First-principles data

compound & space group & system & method & result \\
\hline
Zr2Ta3W & R-3m & - & r2SCAN & shear modulus μ 45 GPa; Young modulus 124 GPa \\
Mo$_{19}$O$_{49}$ & P1 & - & r2SCAN+U & crystal density 3.46 g/cc \\
Y$_6$O$_{10}$ & P2$_1$/m & - & r2SCAN & mean atomic volume 13 Å³/atom \\
GaLuO & P4/nmm & - & r2SCAN & mean atomic volume 18 Å³/atom \\
CrPtYO$_5$ & Pna2$_1$ & - & r2SCAN+U & mean atomic volume 11 Å³/atom \\
LiK$_2$RbGe$_2$Si$_2$ & Pmmn & - & r2SCAN & mean atomic volume 30 Å³/atom \\
AgNaSiF$_6$ & P-31c & - & r2SCAN & calculated minimum direct band gap 3.68 eV \\
InBe$_2$AgTe$_4$ & I-4 & - & r2SCAN+rVV10 & enthalpy of formation -0.4 eV/atom \\
SnSc$_2$Se$_5$ & P-6m2 & - & r2SCAN+rVV10 & magnetic moment per atom 0.0 Bohr magnetons per atom \\
Cd2Zn5Fe2S10 & Pma2 & - & HSE06 & calculated minimum direct band gap 1.59 eV \\
ZrZn$_3$S$_5$ & Pmn2$_1$ & no spin & r2SCAN+rVV10 & calculated bandgap energy 1.2 eV \\
Be$_3$Ni$_2$Co & P6$_3$/mmc & - & r2SCAN & enthalpy of formation -0.2 eV/atom \\
WYBa$_3$As$_5$ & P-1 & - & r2SCAN & mean atomic volume 32 Å³/atom \\
Rh$_2$O$_3$ & Immm & - & derived from HSE06 under pressure (with r2SCAN's cells and pressures) & reduction in E$_g$,dir − E$_g$ (HSE06) for a 1% increase in volume 0.000 meV \\
Co$_3$Mn$_2$(10-11) surface & R-3m & - & r2SCAN & work function 3.6 eV \\
NbSrO$_2$ & I4/mmm & - & r2SCAN & largest site-resolved magnetic moment 0.31 μ_B \\